| Compound | Space group | measured | Method | Result |
|---|---|---|---|---|
| CsTl2CuF5 | P4/mbm | - | r²SCAN | density 6.74 g/cm³; energy above competing phases 28 meV/atom; cohesive energy 3.58 eV/atom |
| KInSn2S6 | C2/m | - | r²SCAN | net magnetic moment 0.00 μB per atom |
| YGaF6 | P-31c | - | PBE | density 3.86 g/cm³; energy above competing phases 24 meV/atom; cohesive energy 5.07 eV/atom |
| Sc-Al compound Sc$_2$Al | P6$_3$/mmc | - | r²SCAN | shear modulus 51 GPa; Young's modulus 124 GPa |
| BaCoMnS$_4$ (barium cobalt manganese sulfide) | I$\bar{4}$ | - | r²SCAN | volume 22.3 Å³ per atom |
| MnSeO$_3$ | R3c | MnSeO3 (perovskite, Pnma): ordered moment 4.64 μB (for Mn, 2.6 K, neutron powder diffraction) | r²SCAN+U | largest atomic moment 4.31 μB; magnetisation 0.00 T; lead of parallel spins over the best other order -16 meV per magnetic atom |
| LaAuBiSb (lanthanum gold bismuth antimonide) | P4/nmm | - | r²SCAN | shear modulus 28 GPa; Young's modulus 73 GPa |
| CrF$_3$ (chromium fluoride) | Pnma | CrF3 (R-3c): ordered moment 3 μB (for Cr, 4.2 K) | r²SCAN+U | largest atomic moment 2.39 μB; magnetisation 0.00 T; lead of parallel spins over the best other order -10 meV per magnetic atom |